First-principles data

Formula	Symmetry	Case	Method	Remark	Result
RbAmO2F2 (11-20) surface	#166	film 8.5 angstroms in thickness	HSE06	doubtful	EA 2.67 eV
CaMgSbI	#166	freestanding sheet, 1-layer-thick film	HSE12+SOC	-	theoretical direct band gap 2.792 eV; hole conductivity effective mass (directional harmonic mean) 0.256 m_e
CoSn	-	slab model of the (10-10) surface, thickness ≈ 10 Å	PBEsol	-	a 3.840 Å; unit-cell parameter b 5.153 Å; avg. NN distance r_NN 2.494 Å; height difference Δz between the highest and lowest atoms 8.273 Å
Mg2Cd3S4Te	R3m	(11-20) surface, 8.3 Å film	r2SCAN	-	EA 3.88 eV
ZnCu3S4	#215	-	HSE06	-	cell volume per atom 18.1 A^3/atom
YAsS (0 1 0) surface	#62	film 3.8 angstroms in thickness	SCAN+rVV10	doubtful: it includes the strain energy of another functional's geometry	surface formation energy 0.75 J/m^2
MgLaPdSi2 (1 0 0) surface	#119	film 10.4 angstroms in thickness	LDA	doubtful: it includes the strain energy of another functional's geometry	surface formation energy 1.57 J/m^2
grossite (CaAl4O7)	-	substitutional Cu impurity at the Al site (Cu_Al) (site 2 of 2), 1 out of 16	HISS	-	theoretical maximum bandgap in the neighbourhood of the Fermi energy 3.272 eV; theoretical HOMO-LUMO gap 2.886 eV; total magnetic moment per cell 2 μB; largest on-site spin moment 1.092 μB
SrBi2SnO6	#146	substitutional Pb impurity at the Sn site (Pb_Sn), 1 out of 4	MS1	-	theoretical maximum bandgap in the neighbourhood of the Fermi energy 2.226 eV; theoretical HOMO-LUMO gap 2.226 eV
Mg2ScSn3 (1 0 0) surface	#65	film 6.7 angstroms in thickness	HSE06	-	theoretical band-gap energy 0.00 eV
Ti6N2O	#162	neutral vacancy on the N sublattice (V_N), pure-element reservoirs, 27-atom supercell	LDA	doubtful: it includes the strain energy of another functional's geometry	energy of formation 5.40 eV
VPd5	#65	-	PBEsol	-	bulk modulus B 210 GPa
kesterite Cu2ZnSnS4	-	substitutional Bi impurity at the Cu site (Bi_Cu) (site 1 of 2), 1 out of 10	HSE06	doubtful: it includes the strain energy of another functional's geometry	substitution energy 4.15 eV
V6Au (10-10) surface	#148	film 16.1 angstroms in thickness	r2SCAN	-	surface formation energy 2.50 J/m^2
InSbGeTe4	#160	neutral vacancy on the Ge sublattice (V_Ge), pure-element reservoirs, 28-atom supercell	HSE06	doubtful: it includes the strain energy of another functional's geometry	energy of formation 0.76 eV
Pb4SnS4Te (11-20) surface	#160	film 4.2 angstroms in thickness	rSCAN	doubtful: it includes the strain energy of another functional's geometry	surface formation energy 0.19 J/m^2